Simulation summary

Crystal & Symmetry & Case & Method & γ$_{surf}$ [J/m2] \\
\hline
LiCu2P2 & I4/mmm & (100) surface & r2SCAN meta-GGA & 0.80 \\
(011) Al$_{2}$SnGeS$_{6}$ surface & Fdd2 & - & r2SCAN+rVV10 & 0.36 \\